Computed values

Rb2LaBiTe2S2 (P2/m) by PET-OMAD-S (machine-learned potential) (remark: doubtful: the cell and its end members may not have kept one structure) => formation energy referenced to the P2/m phases of Rb₂LaBiTe₄ and Rb₂LaBiS₄ 22.46 meV per atom
Rb2LaBiTeS3 (Pm) by DFT (LDA) => formation energy referenced to the P2/m phases of Rb₂LaBiTe₄ and Rb₂LaBiS₄ 13.17 meV per atom